melt-quenched amorphous InGaZnO₄ (quench rate 3 K/ps), Zn atom (bonded to 4 O; 3.99 Å from the defect) at interstitial H (charge -1; as a hydroxyl; nearest metals Zn at 2.5 Å, Ga at 2.7 Å, Ga at 2.8 Å, Zn at 2.8 Å and In at 2.9 Å)
functional: r2SCAN
remark: not checked against measurements; a learned potential made the glass; metals trap two of the electrons, and in HSE06 such forms are almost never as stable as charge +1; without the cell's charged background, about 0.2 eV higher per unit of positive charge; with the core hole its sign may differ
Zn 1s binding energy shift without final-state effects, relative to the Zn average in the defect-free film: -0.07 eV
initial-state Zn 1s core-level binding energy shift relative to the same atom in the defect-free structure: -0.03 eV